Fr2CuAmBr6 (space group Fm-3m, #225) | r²SCAN+rVV10 | enthalpy of formation -1.64 eV atom⁻¹